Calculated properties

Ta at the Σ5 (001) twist grain boundary in fcc Ir, substituting on the most open Ir site, one solute atom per 0.74 nm² by r²SCAN (remark: this method missed its lab check) => impurity segregation energy with respect to the substitutional position in bulk Ir (negative = attractive) -0.09 eV